First-principles data

crystal; symmetry; system; theory; gallium uptake in atoms per formula unit
Sr2Cu2Al; Immm; element: Ga; the filling of voids (a learned potential's choice of filling); 2